Computed values

| formula | symmetry | system | method | remark | result |
|---|---|---|---|---|---|
| ordered In0.25Ga0.75N | Amm2, orthorhombic | -2% biaxial strain in the (001) plane | GFN1-xTB (tight binding) | - | volume 13.6 Å³ per atom |
| intermetallic MgScIrRh | F-43m, cubic | - | DFT-PBEsol | without LO-TO splitting | highest zone-center phonon 315 cm⁻¹ |